Simulation summary

| formula | space group | theory | calculated band-gap energy [eV] | measured |
|---|---|---|---|---|
| Cu₃AsSe₄ | P4̄3m, #215 | DFT (PBEsol) | 0.00 | Cu3AsSe4 (I-42m): band gap 0.88 eV (298 K) |